{"formula": "V_O + H near the interface of o-Hf0.5Zr0.5O2(100) on amorphous SiO2", "case": "at a depth of 5.7 Å in amorphous SiO2 from interface 1", "xc": "DFT (r2SCAN)", "remark": "one site in one model; shallow levels aren't counted; the passivant doesn't stay bonded at the defect; includes a wider rearrangement of the stack", "stable charge state with the Fermi level at the VBM of orthorhombic Hf0.5Zr0.5O2 [e]": 3, "lowest-energy charge state with the Fermi level at the conduction-band minimum of orthorhombic Hf0.5Zr0.5O2 [e]": 0.00}